First-principles data

When rhombohedral ZnMg6S7 (R-3m) (+1% uniaxial strain parallel to [0001]) is calculated with PBEsol, the average transverse strain is -0.219 %. We ran PBE on stannite SnMnCu2S4 (-1.5% uniaxial strain parallel to [100]) (remark: doubtful) and found that its average transverse strain is 0.641 %. We ran PBEsol on MAX-phase GaMo2C (-2.4% uniaxial strain parallel to [1-100]) and found that its average transverse strain is 0.671 %. When trigonal NiCoTiSi6 (P3m1) (+1% uniaxial strain parallel to [11-20]) is calculated with PBE, the average transverse strain is -0.329 %. When rhombohedral ordered SnSe0.5Te0.5 (R-3m) (+3% uniaxial strain parallel to [1-100]) is calculated with PBE, the average transverse strain is -0.892 %. When hexagonal CdCsBr3 (+1% uniaxial strain parallel to [0001]) is calculated with PBEsol, the average transverse strain is -0.162 %. When hexagonal FeZr6Te2 (P-62m) (+1.5% uniaxial strain parallel to [1-100]) is calculated with PBEsol (remark: doubtful), the average transverse strain is -0.446 %. We ran r2SCAN on BaAlBO3F2 (P-62c) (-1.5% uniaxial strain along [0001]) and found that its average transverse strain is 0.257 %. When hexagonal ordered Ta0.2Nb0.8N (P-6m2) (-1% uniaxial strain parallel to [11-20]) is calculated with r2SCAN, the average transverse strain is 0.218 %. When hexagonal NbSi2 (+1.5% uniaxial strain parallel to [1-100]) is calculated with PBEsol, the average transverse strain is -0.227 %. When rhombohedral FeMnLa2O6 (R-3) (+2% uniaxial strain parallel to [0001]) is calculated with PBEsol (remark: not the ground state), the average transverse strain is -0.526 %. We ran PBEsol on rhombohedral TiSiC2 (R3m) (+2.4% uniaxial strain parallel to [0001]) and found that its average transverse strain is -0.490 %. We ran PBE on hexagonal Ca4RbAsO3 (P-6m2) (-1.6% uniaxial strain parallel to [0001]) and found that its average transverse strain is 0.163 %. We ran PBE on rhombohedral In2Sc2YN5 (R3m) (+0.75% uniaxial strain parallel to [1-100]) and found that its average transverse strain is -0.157 %. We ran PBE on Ti7Nb2 (P-6m2) (-0.8% uniaxial strain along [0001]) and found that its average transverse strain is 0.192 %. We ran PBEsol on ScAlO3 (R3m) (-1% uniaxial strain along [11-20]) and found that its average transverse strain is 0.326 %. When CrNbN2 (P4/mmm) (+0.8% uniaxial strain along [001]) is calculated with PBEsol, the average transverse strain is -0.112 %. When Ruddlesden-Popper Ba2ZrO4 (I4/mmm) (+3% uniaxial strain along [110]) is calculated with PBE, the average transverse strain is -0.774 %. We ran LDA on trigonal ordered Sn0.25Si0.25Ge0.5 (P3m1) (+1.5% uniaxial strain parallel to [11-20]) and found that its average transverse strain is -0.339 %. We ran PBE on rhombohedral ordered Hf0.6Zr0.4N (R-3m) (-3% uniaxial strain parallel to [010]) and found that its average transverse strain is 0.836 %. When Pb2TiSnO6 (P4mm) (-2% uniaxial strain along [110]) is calculated with rVV10, the average transverse strain is 1.225 %. We ran PBEsol on trigonal ZnCdSeTe (P3m1) (-0.8% uniaxial strain parallel to [11-20]) and found that its average transverse strain is 0.252 %. We ran PBEsol on tetragonal ZnCdC4N4S4 (I-4) (+2.4% uniaxial strain parallel to [001]) and found that its average transverse strain is -0.349 %. When tetragonal SnSb2Te4 (I-4m2) (-1% uniaxial strain parallel to [001]) is calculated with PBEsol, the average transverse strain is 0.045 %.